| compound | case | theory | remark | result |
|---|---|---|---|---|
| the reaction AlF* + H* → Al* + HF* on Al/Co-terminated CoAl(110) | - | harmonic transition-state theory on optB88-vdW//rev-vdW-DF2 | the same calculation in rev-vdW-DF2 missed its lab check on barriers | log10 k_fwd (s⁻¹ per site, unit coverages) at 200 °C -16.1; log10 k_fwd (s⁻¹ per site, unit coverages) at 300 °C -10.9; log10 k_fwd (s⁻¹ per site, unit coverages) at 400 °C -7.2; log10 of the reverse reaction rate per site in s⁻¹ at unit coverages and 300 °C 12.5 |
| the reaction RhCl2* → RhCl* + Cl* on Rh(211) | - | harmonic transition-state theory on optB88-vdW//rev-vdW-DF2 | the same calculation in rev-vdW-DF2 missed its lab check on barriers | log10 k_fwd (s⁻¹) at 200 °C 10.9; log10 k_fwd (s⁻¹) at 300 °C 11.2; log10 k_fwd (s⁻¹) at 400 °C 11.4; log10 of the reverse reaction rate per site in s⁻¹ at unit coverages and 300 °C 8.2 |
| surface reaction Ir(CH2CHCH2)2(ads) + H(ads) → Ir(CH2CHCH2)(ads) + CH3CHCH2(ads) on Ir(111) | - | harmonic transition-state theory on RPBE//rev-vdW-DF2 | the barrier may be far too high, as the path may not begin at the reactant's lowest pose | log10 k_fwd (s⁻¹ per site, unit coverages) at 200 °C 1.7; log10 k_fwd (s⁻¹ per site, unit coverages) at 300 °C 3.7; log10 k_fwd (s⁻¹ per site, unit coverages) at 400 °C 5.1; log10 of the reverse reaction rate per site in s⁻¹ at unit coverages and 300 °C 1.0 |
| the reaction CH3CH(CH3)O* → CH3C(CH3)O* + H* on Cu(111) | - | harmonic transition-state theory on RPBE//rev-vdW-DF2 | - | log10 k_fwd (s⁻¹) at 200 °C 3.0; log10 k_fwd (s⁻¹) at 300 °C 4.9; log10 k_fwd (s⁻¹) at 400 °C 6.2; log10 of the reverse reaction rate per site in s⁻¹ at unit coverages and 300 °C 4.0 |
| CH3C* → CH2C* + H* on the Al-terminated θ-CuAl2(001) surface | - | harmonic transition-state theory on rev-vdW-DF2 | this method missed its lab check on barriers; the surface itself rearranges | log10 k_fwd (s⁻¹) at 200 °C 0.5; log10 k_fwd (s⁻¹) at 300 °C 2.7; log10 k_fwd (s⁻¹) at 400 °C 4.2; log10 of the reverse reaction rate per site in s⁻¹ at unit coverages and 300 °C 7.8 |
| iodine transfer from adsorbed SiH2I to the Si-terminated TiSi(210) surface (b < c < a setting) to form adsorbed SiH2 | - | harmonic transition-state theory on RPBE//rev-vdW-DF2 | the saddle has no imaginary mode on a rigid slab | log10 k_fwd (s⁻¹) at 200 °C 10.6; log10 k_fwd (s⁻¹) at 300 °C 10.9; log10 k_fwd (s⁻¹) at 400 °C 11.1; log10 of the reverse reaction rate per site in s⁻¹ at unit coverages and 300 °C 11.0 |
| surface reaction Rh(CH3CH(CH2)CH3)(PF3)2(ads) → Rh(PF3)2(ads) + CH3CH(CH2)CH3(ads) on RhAl(110) with mixed Al/Rh termination | - | harmonic transition-state theory on rev-vdW-DF2 | this method missed its lab check on barriers | log10 k_fwd (s⁻¹) at 200 °C 7.9; log10 k_fwd (s⁻¹) at 300 °C 8.8; log10 k_fwd (s⁻¹) at 400 °C 9.4; log10 of the reverse reaction rate per site in s⁻¹ at unit coverages and 300 °C 4.3 |
| the reaction MoCp(CO)2(NO)* → Mo(cyclo[CCHCHCHCH])(CO)2(NO)* + H* on Mo(321) | - | harmonic transition-state theory on optB88-vdW//rev-vdW-DF2 | the same calculation in rev-vdW-DF2 missed its lab check on barriers; it probably has a faster way to split | log10 k_fwd (s⁻¹) at 200 °C 0.5; log10 k_fwd (s⁻¹) at 300 °C 2.6; log10 k_fwd (s⁻¹) at 400 °C 4.2; log10 of the reverse reaction rate per site in s⁻¹ at unit coverages and 300 °C -2.2; log10 of the reactive sticking coefficient at 300 °C 0.0 |
| Mo(CO)4* → Mo(CO)3* + CO* on hex. MoSi2(10-11) (Si-term.) | - | harmonic transition-state theory on RPBE//rev-vdW-DF2 | - | log10 k_fwd (s⁻¹) at 200 °C 12.1; log10 k_fwd (s⁻¹) at 300 °C 12.4; log10 k_fwd (s⁻¹) at 400 °C 12.6; log10 of the reverse reaction rate per site in s⁻¹ at unit coverages and 300 °C 1.6 |
| SiCl(CH3)2(a) → SiClCH3(a) + CH3(a) on the nickel (111) surface | - | harmonic transition-state theory on rev-vdW-DF2 | this method missed its lab check on barriers | log10 k_fwd (s⁻¹) at 200 °C 7.2; log10 k_fwd (s⁻¹) at 300 °C 8.1; log10 k_fwd (s⁻¹) at 400 °C 8.7; log10 of the reverse reaction rate per site in s⁻¹ at unit coverages and 300 °C 6.9 |
| reaction SiCl2F2(a) → SiCl2F(a) + F(a) on RhSi(011) in the MnP structure with Si termination (axes b < a < c) | - | harmonic transition-state theory on rev-vdW-DF2 | this method missed its lab check on barriers; further bonds break past the saddle | log10 k_fwd (s⁻¹) at 200 °C 3.7; log10 k_fwd (s⁻¹) at 300 °C 5.2; log10 k_fwd (s⁻¹) at 400 °C 6.2; log10 of the reverse reaction rate per site in s⁻¹ at unit coverages and 300 °C -4.1; log10 of the reactive sticking coefficient at 300 °C -8.0 |
| the reaction SiH2I2* → SiH2I* + I* on Ni/Si-terminated NiSi(111) precovered with 2.6 Si per nm² | 1.16 nm² cell | harmonic transition-state theory on rev-vdW-DF2 | this method missed its lab check on clean surfaces' barriers | log10 k_fwd (s⁻¹) at 200 °C 7.9; log10 k_fwd (s⁻¹) at 300 °C 8.7; log10 k_fwd (s⁻¹) at 400 °C 9.2; log10 of the reverse reaction rate per site in s⁻¹ at unit coverages and 300 °C 0.8; log10 of the reactive sticking coefficient at 300 °C -3.1 |
| the reaction SiOC(CH3)(CHC(CH3)(O))* → acac* + Si* on Co(0001) | acac: acetylacetonate | harmonic transition-state theory on rev-vdW-DF2 | this method missed its lab check on barriers | log10 k_fwd (s⁻¹) at 200 °C 8.5; log10 k_fwd (s⁻¹) at 300 °C 9.2; log10 k_fwd (s⁻¹) at 400 °C 9.6; log10 of the reverse reaction rate per site in s⁻¹ at unit coverages and 300 °C 9.7 |
| the reaction WBr5* + BH2* → WBr4* + BH2Br* on W(110) | - | harmonic transition-state theory on RPBE//rev-vdW-DF2 | only an estimate, as no saddle converged | log10 k_fwd (s⁻¹ per site, unit coverages) at 200 °C 10.1; log10 k_fwd (s⁻¹ per site, unit coverages) at 300 °C 10.7; log10 k_fwd (s⁻¹ per site, unit coverages) at 400 °C 11.1; log10 of the reverse reaction rate per site in s⁻¹ at unit coverages and 300 °C 10.1 |
| the reaction SiBrCl3* → SiBrCl2* + Cl* on Si-terminated C54-TiSi2(111) | - | harmonic transition-state theory on RPBE//rev-vdW-DF2 | the reactant is unbound in this method, so this means little | log10 k_fwd (s⁻¹) at 200 °C 3.3; log10 k_fwd (s⁻¹) at 300 °C 4.9; log10 k_fwd (s⁻¹) at 400 °C 6.1 |
| dissociation of adsorbed NH2NH into adsorbed NH2N and H on Mo/N-terminated β-Mo2N(001) | - | harmonic transition-state theory on r²SCAN+rVV10//rev-vdW-DF2 | the same calculation in rev-vdW-DF2 missed its lab check on barriers | log10 k_fwd (s⁻¹) at 200 °C 0.4; log10 k_fwd (s⁻¹) at 300 °C 2.7; log10 k_fwd (s⁻¹) at 400 °C 4.3; log10 of the reverse reaction rate per site in s⁻¹ at unit coverages and 300 °C 0.3 |